First-principles data

Q: What does r2SCAN+rVV10 give for C10H9O3N2Cl·H2O (No. 1)?
A: The Cl-site V_zz is 34.7 ×10²¹ V/m², the Cl-site field-gradient asymmetry parameter is 0.14, the magnitude of C_Q(Cl) is 68.6 MHz and the position of the highest-frequency peak in the chlorine NQR spectrum is 34.4 MHz.

Q: What does r²SCAN give for WPt2Au (No. 123)?
A: The avg. Bader vol. (W) is 12.8 Å^3, the avg. Bader vol. (Pt) is 16.9 Å^3 and the avg. Bader vol. (Au) is 17.1 Å^3.

Task: estimate the r²SCAN result for BaSe2O5 (No. 14).
Answer: electron mass parallel to the a-axis 0.83 m₀, out-of-plane (⊥ ab) electron effective mass m* 13 m₀ and conduction-band effective mass along b 32 m₀

Task: estimate the r²SCAN result for SrScAu2Ga2 (P-3m1).
Answer: shortest Au–Ga distance 2.59 Å, shortest Sc–Au distance 2.96 Å and shortest Sr–Ga distance 3.45 Å

Task: estimate the r2SCAN+rVV10 result for C9H12O4 (No. 2).
Answer: formation energy -0.41 eV per atom

Q: What does r²SCAN give for CaRu2Al9 (P6/mmm)?
A: The shear modulus of elasticity is 69.0 GPa, the Young's modulus is 165 GPa, the Poisson's ratio is 0.20, the ρ_calc is 3.94 g/cm3, the B is 82.3 GPa and the universal elastic anisotropy index is 0.88.

Task: estimate the r²SCAN result for Li3GaSiO5 (No. 33).
Answer: 4s orbital population per Ga atom (occupied states) 0.5, normalized first moment of the occupied Ga 4s projected density of states about the VBM -5.83 eV, 4p orbital population per Ga atom (occupied states) 0.8, normalized first moment of the occupied Ga 4p projected density of states about the VBM -3.68 eV, 3p orbital population per Si atom (occupied states) 0.9 and normalized first moment of the occupied Si 3p projected density of states about the VBM -3.51 eV

Task: estimate the r²SCAN result for MgIr2Al3 (No. 65).
Answer: atomic volume 17.6 A^3/atom

Task: estimate the r²SCAN result for Ta4NiB (No. 124).
Answer: CIELAB lightness L* 79, CIE 1976 a* coordinate 2, CIELAB yellow-blue coordinate b* 3 and CIE 1976 a,b chroma 4

Q: What does r2SCAN+rVV10 give for Rb3LiPu2S6 (C2/m)?
A: The E_VBM − E_VBM(opposite spin) is 0.78 eV and the width of the fully spin-polarized energy window above the CBM is 1.30 eV.

Q: What does r²SCAN give for Dy3Cu4Sn4 (No. 71)?
A: The Cu-site V_zz is -1.83 ×10²¹ V/m², the Cu-site field-gradient asymmetry parameter is 0.71, the magnitude of C_Q(Cu) is 9.72 MHz and the position of the highest-frequency peak in the copper NQR spectrum is 5.25 MHz.

Task: estimate the r²SCAN result for TiGa3 (No. 221).
Answer: interband ε_2 at 3 eV 16 and interband ε_2 at 5 eV 19

Task: estimate the r²SCAN result for PtSi2 (No. 12).
Answer: formation energy -0.33 eV per atom

Task: estimate the r2SCAN+rVV10 result for K2CeBiS4 (P2/m).
Answer: m_h* (∥ b) 20 m₀

Task: estimate the r2SCAN+rVV10 result for K2ThSnTe4 (P2/m).
Answer: single-crystal elastic constant C46 9.9 GPa

Q: What does r²SCAN give for Eu2Ge (Pnma)?
A: The 4p orbital population per Ge atom (occupied states) is 3.1 and the barycentre of the filled part of the Ge 4p band referenced to the Fermi energy is -1.54 eV.

Q: What does r²SCAN give for FeSeS (No. 10)?
A: The atomic volume is 15.0 A^3/atom.

Task: estimate the HSE result for Cs2Mn(SeO4)2·6H2O (No. 14).
Answer: maximum absolute local magnetic moment on Mn (atomic-sphere integration) 4.30 μ_B

Task: estimate the r²SCAN result for Cs3RbK2F6 (No. 12).
Answer: electron effective mass m* 0.46 m₀

Q: What does r2SCAN+rVV10 give for CsRb4CuSb2 (No. 166)?
A: The 5s orbital population per Sb atom (occupied states) is 1.7, the normalized first moment of the occupied Sb 5s projected density of states about the VBM is -7.94 eV, the 5p orbital population per Sb atom (occupied states) is 4.7 and the normalized first moment of the occupied Sb 5p projected density of states about the VBM is -0.94 eV.

Q: What does r²SCAN give for Mg8Rh2Cu (No. 12)?
A: The single-crystal elastic constant C46 is 6.4 GPa.

Task: estimate the HSE result for fluorpyromorphite (Pb5(PO4)3F).
Answer: computed energy gap 5.05 eV

Task: estimate the r²SCAN result for Zr2PdZn (No. 123).
Answer: interband ε_2 at 0.5 eV 49, interband ε_2 at 0.75 eV 51, interband ε_2 at 1 eV 40, interband ε_2 at 1.25 eV 30, interband ε_2 at 1.5 eV 26 and interband ε_2 at 2 eV 19

Task: estimate the r²SCAN result for Sc3IrIn2 (No. 65).
Answer: small-sphere absorption in water over the 400–700 nm range 14 μm²/μm³ and small-sphere absorption in water over the 700–1350 nm range 5.8 μm²/μm³

Task: estimate the r²SCAN result for hexagonal Y2O3 (No. 164).
Answer: 4d orbital population per Y atom (occupied states) 1.2, normalized first moment of the occupied Y 4d projected density of states about the VBM -2.35 eV, 2p orbital population per O atom (occupied states) 4.9 and normalized first moment of the occupied O 2p projected density of states about the VBM -1.71 eV

Task: estimate the r2SCAN+rVV10 shifted to the HSE06 gap result for ZnS2O6·6H2O (No. 2).
Answer: long-wavelength index of refraction 1.51, clamped-ion dielectric permittivity ε(∞) 2.28, 589 nm refractive index 1.52, optical anisotropy Δn in the long-wavelength limit 0.028, optical anisotropy Δn (589 nm) 0.026 and Abbe value 65

Q: What does r²SCAN give for FeCoAlSi (No. 216)?
A: The interband ε_2 at 3 eV is 11 and the interband ε_2 at 5 eV is 6.6.

Q: What does r2SCAN+rVV10 give for C16H15N2O3P (No. 2)?
A: The density of states effective mass for electrons is 8.2 m₀, the electron effective density of states (Nc) at room temperature is 5.9e+20 per cm³, the ΔE to next CB is 0.00 eV, the m_h is 15 m₀, the valence band DOS mass is 10 m₀ and the effective density of states in the valence band at room temperature is 8.5e+20 per cm³.

Task: estimate the r²SCAN result for Zr2Ir2Zn (No. 71).
Answer: R(450 nm) 46 %, R(550 nm) 41 %, R(633 nm) 50 % and R(650 nm) 52 %

Q: What does r²SCAN give for Sr3Ni2Ge3 (No. 63)?
A: The R(450 nm) is 39 %, the R(550 nm) is 41 %, the R(633 nm) is 48 % and the R(650 nm) is 48 %.

Task: estimate the r²SCAN result for Zr4Co2AsP (No. 6).
Answer: single-crystal elastic constant C44 102 GPa, single-crystal elastic constant C55 79.9 GPa, single-crystal elastic constant C66 98.9 GPa, single-crystal elastic constant C15 -8.6 GPa, single-crystal elastic constant C25 3.8 GPa and single-crystal elastic constant C35 -13.2 GPa

Task: estimate the r²SCAN result for CaAgSn2 (No. 139).
Answer: atomic volume 24.2 A^3/atom